Computed values

With r²SCAN, we obtain for Au$_4$Nb [I4/m, no. 87] a DOS within ~0.2 eV of E$_F$ of 0.844 states/eV per atom. Calculations on CaLaGaSi [Amm2] with mBEEF yield a DOS within ~0.2 eV of E$_F$ of 0.374 states/eV per atom and an average v$_F$ of 3.330 10⁵ m/s.